First-principles data

1. wurtzite aluminum nitride, complex formed by Ge substituting for Al and Ga substituting for Al: HSE06 binding energy (positive if they attract) (Ga_Al(0) + Ge_Al(+1) → Ga_Al–Ge_Al(+1)) 0.02 eV, binding energy (positive if they attract) (Ga_Al(0) + Ge_Al(-1) → Ga_Al–Ge_Al(-1)) 0.02 eV
2. monoclinic hafnia (P2<sub>1</sub>/c, no. 14), complex formed by S substituting for O and Nb substituting for Hf: HSE06 (remark: a level of Nb_Hf–S_O may be missing) binding energy (positive if they attract) (Nb_Hf(+1) + S_O(+4) → Nb_Hf–S_O(+5)) -0.62 eV, binding energy (positive if they attract) (Nb_Hf(+1) + S_O(+2) → Nb_Hf–S_O(+3)) -0.28 eV, binding energy (positive if they attract) (Nb_Hf(+1) + S_O(0) → Nb_Hf–S_O(+1)) 0.25 eV, binding energy (positive if they attract) (Nb_Hf(0) + S_O(0) → Nb_Hf–S_O(0)) 0.35 eV, binding energy (positive if they attract) (Nb_Hf(-1) + S_O(0) → Nb_Hf–S_O(-1)) 0.60 eV
3. hexagonal La2O3 (P-3m1), Hf on La's site next to Sr on La's site: r²SCAN binding energy (positive if they attract) (Hf_La(+1) + Sr_La(-1) → Hf_La–Sr_La(0)) 0.24 eV
4. α-Al2O3 (R-3c), Cl on O's site next to Ge on Al's site: PBE0 binding energy (positive if they attract) (Cl_O(+1) + Ge_Al(+1) → Cl_O–Ge_Al(+2)) -0.59 eV, binding energy (positive if they attract) (Cl_O(+1) + Ge_Al(-1) → Cl_O–Ge_Al(0)) 1.19 eV, binding energy (positive if they attract) (Cl_O(+1) + Ge_Al(-2) → Cl_O–Ge_Al(-1)) 1.99 eV